r2SCAN meta-GGA gives monoclinic Ta4Mo9As4 [C2/m, no. 12] (spin-unpolarized) a formation energy per atom of -0.23 eV/atom. HSE06 hybrid DFT predicts that pyrite-type zinc diselenide has a computed band gap of 1.67 eV.